We ran r²SCAN+rVV10 on Gd4Te7 (space group P2) and found that its density is 7.59 g/cm^3, its E_compound − E_competing phases is -2 meV per atom and its cohesive energy (E_coh) is 4.67 eV atom⁻¹.
When CaLa2In3 (space group P-3m1) is calculated with r²SCAN+rVV10, the density is 6.16 g/cm^3, the E_compound − E_competing phases is 14 meV per atom, the cohesive energy (E_coh) is 3.73 eV atom⁻¹ and the electronic DOS g(E_F) is 0.56 per eV per atom.